Crystal, System, Theory, Remark, Gibbs free energy change on adsorption (harmonic) at 200 °C and 10 Pa [eV], Gibbs free energy change on adsorption (harmonic) at 300 °C and 10 Pa [eV], Gibbs free energy change on adsorption (harmonic) at 400 °C and 10 Pa [eV]
Cu(P(CH3)3)(acac) adsorbed on Al/Cu-terminated η2-CuAl(001) (axes b < c < a), acac: acetylacetonate, optB88-vdW//rev-vdW-DF2, the same calculation in rev-vdW-DF2 missed its lab check on binding energies, -2.03, -1.73, -1.43
ZrF3 on Al-terminated D0₂₃-ZrAl3(110), -, r2SCAN+rVV10//rev-vdW-DF2, the same calculation in rev-vdW-DF2 missed its lab check on binding energies, -1.58, -1.30, -1.02